First-principles data

[r2SCAN+rVV10] Mg,Mo-codoped polar orthorhombic HfO2 (Pca2₁) with 6.25% Mg and 6.25% Mo on the cation sites, zero stress, single Hf28Mg2Mo2O64 SQS, single domain, axis 1 ∥ long axis, axis 3 ∥ P (fluorite reference) (remark: not checked against measurements): elastic constant C11 = 348 GPa, elastic constant C22 = 387 GPa, elastic constant C33 = 383 GPa, elastic constant C23 = 123 GPa, elastic constant C13 = 96 GPa, elastic constant C12 = 131 GPa
[DFT-r2SCAN] polar Pca2₁ HfO2 containing Pr on 18.8% of cation sites together with compensating O-site vacancies on 4.69% of O sites, zero stress, single Hf26Pr6O61 SQS, single domain, axis 1 ∥ long axis, axis 3 ∥ P (fluorite reference) (remark: not checked against measurements; the polar phase is strongly distorted): elastic constant C11 = 332 GPa, elastic constant C22 = 356 GPa, elastic constant C33 = 354 GPa, elastic constant C23 = 131 GPa, elastic constant C13 = 111 GPa, elastic constant C12 = 127 GPa
[DFT-HSE06] Ba,Ta-codoped polar orthorhombic HfO2 (Pca2₁) with 6.25% Ba and 12.5% Ta on the cation sites, zero stress, single Hf26Ta4Ba2O64 SQS, single domain, axis 1 ∥ long axis, axis 3 ∥ P (fluorite reference) (remark: not checked against measurements): elastic constant C11 = 254 GPa, elastic constant C22 = 351 GPa, elastic constant C33 = 327 GPa, elastic constant C23 = 103 GPa, elastic constant C13 = 58 GPa, elastic constant C12 = 95 GPa
[DFT-HSE06] polar Pca2₁ Hf0.25Zr0.75O2 containing Y on 6.25% of cation sites together with compensating O-site vacancies on 1.56% of O sites, zero stress, single Zr23Hf7Y2O63 SQS, single domain, axis 1 ∥ long axis, axis 3 ∥ P (fluorite reference) (remark: not checked against measurements): elastic constant C11 = 342 GPa, elastic constant C22 = 391 GPa, elastic constant C33 = 390 GPa, elastic constant C23 = 129 GPa, elastic constant C13 = 103 GPa, elastic constant C12 = 135 GPa
[DFT (LDA)] Sr,Nb-codoped polar orthorhombic ZrO2 (Pca2₁) with 3.12% Sr and 6.25% Nb on the cation sites, zero stress, single Zr29Nb2SrO64 SQS, single domain, axis 1 ∥ long axis, axis 3 ∥ P (fluorite reference) (remark: not checked against measurements): elastic constant C11 = 384 GPa, elastic constant C22 = 379 GPa, elastic constant C33 = 354 GPa, elastic constant C23 = 129 GPa, elastic constant C13 = 123 GPa, elastic constant C12 = 160 GPa
[DFT-r2SCAN] Sc,Mo-codoped polar orthorhombic Hf0.5Zr0.5O2 (Pca2₁) with 12.5% Sc and 6.25% Mo on the cation sites, zero stress, single Hf13Zr13Sc4Mo2O64 SQS, single domain, axis 1 ∥ long axis, axis 3 ∥ P (fluorite reference) (remark: not checked against measurements): elastic constant C11 = 283 GPa, elastic constant C22 = 360 GPa, elastic constant C33 = 365 GPa, elastic constant C23 = 111 GPa, elastic constant C13 = 72 GPa, elastic constant C12 = 101 GPa
[r2SCAN+rVV10] polar Pca2₁ Hf0.75Zr0.25O2 containing Gd on 6.25% of cation sites together with compensating O-site vacancies on 1.56% of O sites, zero stress, single Hf23Zr7Gd2O63 SQS, single domain, axis 1 ∥ long axis, axis 3 ∥ P (fluorite reference) (remark: not checked against measurements): elastic constant C11 = 380 GPa, elastic constant C22 = 387 GPa, elastic constant C33 = 380 GPa, elastic constant C23 = 126 GPa, elastic constant C13 = 116 GPa, elastic constant C12 = 150 GPa
[DFT-HSE06] polar o-phase HfO2 (Pca2_1) doped with Mg on 3.12% of cation sites, with 1.56% of the O sites vacant for charge compensation and a further 3.12% vacant uncompensated, zero stress, single Hf31MgO61 SQS, single domain, axis 1 ∥ long axis, axis 3 ∥ P (fluorite reference) (remark: not checked against measurements): elastic constant C11 = 349 GPa, elastic constant C22 = 393 GPa, elastic constant C33 = 390 GPa, elastic constant C23 = 128 GPa, elastic constant C13 = 101 GPa, elastic constant C12 = 134 GPa
[DFT (LDA)] orthorhombic HfO2 (Pca21, No. 29) with 6.25% of its cations replaced by La, one (001) cation plane being filled before the adjacent one is started, and 1.56% of its O sites left vacant to balance the charge, fully relaxed Hf30La2O63 supercell, single-domain, x_1 along the long axis and x_3 along P, with P referenced to fluorite (remark: not checked against measurements): elastic constant C11 = 395 GPa, elastic constant C22 = 387 GPa, elastic constant C33 = 365 GPa, elastic constant C23 = 131 GPa, elastic constant C13 = 122 GPa, elastic constant C12 = 163 GPa
[DFT (LDA)] Y,P-codoped polar orthorhombic HfO2 (Pca2₁) with 3.12% Y and 3.12% P on the cation sites, zero stress, single Hf30YPO64 SQS, single domain, axis 1 ∥ long axis, axis 3 ∥ P (fluorite reference) (remark: not checked against measurements): elastic constant C11 = 383 GPa, elastic constant C22 = 381 GPa, elastic constant C33 = 374 GPa, elastic constant C23 = 140 GPa, elastic constant C13 = 129 GPa, elastic constant C12 = 154 GPa
[r2SCAN+rVV10] polar orthorhombic (Pca21) Hf0.5Zr0.5O2 with Al on 6.25% of the cation sites and H on 3.12% of the anion sites, zero stress, single Hf15Zr15Al2O62H2 SQS, single domain, axis 1 ∥ long axis, axis 3 ∥ P (fluorite reference) (remark: not checked against measurements): elastic constant C11 = 354 GPa, elastic constant C22 = 390 GPa, elastic constant C33 = 388 GPa, elastic constant C23 = 132 GPa, elastic constant C13 = 109 GPa, elastic constant C12 = 139 GPa
[DFT-HSE06] La,Mo-codoped polar orthorhombic HfO2 (Pca2₁) with 12.5% La and 6.25% Mo on the cation sites, zero stress, single Hf26La4Mo2O64 SQS, single domain, axis 1 ∥ long axis, axis 3 ∥ P (fluorite reference) (remark: not checked against measurements): elastic constant C11 = 136 GPa, elastic constant C22 = 314 GPa, elastic constant C33 = 313 GPa, elastic constant C23 = 100 GPa, elastic constant C13 = 23 GPa, elastic constant C12 = 57 GPa
[DFT-PBEsol] polar orthorhombic (Pca21) ZrO2 with Y on 6.25% of the cation sites and V on 6.25% of the cation sites, stress-free, one quasi-random Zr28Y2V2O64 cell, single domain, axis 1 the long one and 3 along the polarization as counted from fluorite (remark: not checked against measurements): elastic constant C11 = 301 GPa, elastic constant C22 = 340 GPa, elastic constant C33 = 349 GPa, elastic constant C23 = 119 GPa, elastic constant C13 = 97 GPa, elastic constant C12 = 116 GPa
[DFT-r2SCAN] Se-doped wurtzite Zn0.67Mg0.33O (4.17% anion substitution), cell and ions relaxed to zero stress, one Zn32Mg16O46Se2 SQS cell, single ferroelectric domain (remark: not checked against measurements): elastic constant C11 = 198 GPa, elastic constant C12 = 113 GPa, elastic constant C13 = 100 GPa, elastic constant C33 = 186 GPa, elastic constant C44 = 43 GPa